First-principles data

According to r2SCAN+SOC, holes in K$_2$PdF$_6$ [P-3m1, trigonal] (remark: The holes are so heavy that they may hop rather than move in bands, which the calculation assumes) has a maximum PF/τ at room temperature of 9.7 ×10¹⁰ W/(m K² s), a maximum PF/τ at 600 K of 8.5 ×10¹⁰ W/(m K² s) and a maximum PF/τ at 900 K of 7.7 ×10¹⁰ W/(m K² s).